PBEsol run on VGe2Sb [R3m], (11-20) surface, 3.6 Å film finished: calculated E_g (direct) = 0.404 eV